## WSi2 [I4/mmm], interstitial F, another low site, F next to 1 Si and 2 W, 1.04 Å from the nearest ideal Si site
r2SCAN meta-GGA results
nearest F–Si separation: 1.69 Å
nearest F–W separation: 2.14 Å

## VSi2 [P6222], F migration by the interstitial mechanism, at the highest saddle for diffusion in three dimensions, F next to 2 Si and 1 V
r2SCAN meta-GGA results
nearest F–Si separation: 1.69 Å
nearest F–V separation: 1.94 Å
F offset from the nearest ideal Si position: 1.13 Å
F hop length: 1.45 Å